formula  space group  system  theory  remark  result
ScAl$_3$O$_6$  R3, No. 146  +3.6% uniaxial strain along [0001]  MACE-MPA-0 (machine-learned potential)  -  lowest ω$_{opt}$(Γ) (< 0 if imaginary) 217.8 cm-1
SnSiC2  P63mc  -  PBEsol  doubtful: it includes the strain energy of another functional's geometry  E$_{form}$ 0.41 eV per atom